Computed values

Within r2SCAN+rVV10, C20H30N10P2PtS2 in No. 2 is found to have a bulk modulus of 14 GPa.
SrPtAl4 in No. 63 was studied in r²SCAN, where its interband ε2 (0.5 eV) equals 57, its interband ε2 (0.75 eV) equals 51, its interband ε2 (1 eV) equals 40, its interband ε2 (1.25 eV) equals 33, its interband ε2 (1.5 eV) equals 27 and its interband ε2 (2 eV) equals 18.